Computed values

V2WN3 (P3, trigonal), (0001)-plane biaxial strain: -1%; PBEsol; volume 9.5 Å³ per atom
Pb3CdSe4 (Amm2, orthorhombic); TASK; median energy of the optical transitions 3.979 eV
Ca2Mg3Cu2 (C2/m, monoclinic); r²SCAN-L; density of states within about 0.2 eV of the Fermi level 0.490 states/eV per atom
MnCo7 (Fm-3m, cubic); LDA; density of states within about 0.2 eV of the Fermi level 1.756 states/eV per atom; spin polarisation near the Fermi level 11.97 %; largest spin moment on one atom 1.359 μB